DFT results

compound; system; functional; remark; result
bare Ru(0001); "reaction [C2H4S2]H* + Ru(EtCp)2 → [C2H4S2]Ru(EtCp)* + EtCpH (Ru(EtCp)2 = bis(ethylcyclopentadienyl)ruthenium) at a full inhibitor layer of 1,2-ethanedithiol (bound by ethanedithiol → C2H5S2* + ½ H2; 3.2 per nm²), 1.57 nm² cell, gas at 10 Pa"; transition-state theory on rev-vdW-DF2//r²SCAN+rVV10; "not checked against measurements; other bonds change too; with estimated vibrations"; "base-10 logarithm of the per-site net rate in s⁻¹ at 150 °C, assuming no competing reactions -14.9; base-10 logarithm of the per-site net rate in s⁻¹ at 250 °C, assuming no competing reactions -12.4; base-10 logarithm of the per-site net rate in s⁻¹ at 350 °C, assuming no competing reactions -10.6"
clean Si(100)-p(2×2) with buckled dimers; O atom (bonded to H and O, and to Si of the surface) of intact adsorbed H2O2, at a coverage of 0.85/nm²; PBEsol ΔSCF on r²SCAN+rVV10 geometries; "not checked against measurements; at best metastable, as a reacted form is lower; less sure, as electrons probably drifted into a level that the hole pulls down"; O 1s core-electron binding energy shift (ΔCEBE) from the O with bonded neighbours H and O in H2O2 vapour -1.60 eV
gas-phase dissociative ionization e⁻ + HfEtCl2 → HfCl2 + C2H5⁺ + 2 e⁻; -; B2GP-PLYP-D3(BJ)//ωB97X-D3(BJ); "not checked against measurements; spin-contaminated"; thermodynamic threshold (T = 0 K) 11.00 eV
nitrogen substituting for oxygen in amorphous indium gallium oxide with In:Ga = 1:2; original O-site coordination: 1 Ga + 2 In at 1.84, 2.11 and 2.19 Å, respectively; r²SCAN; "a learned potential made the glass; not checked against measurements, and a related check on crystals missed; a single hole may be bound too weakly; one site in one model"; "trap depth Ec − Et (-/0) 0.73 eV; trap level Et − Ev (-/0) 1.26 eV"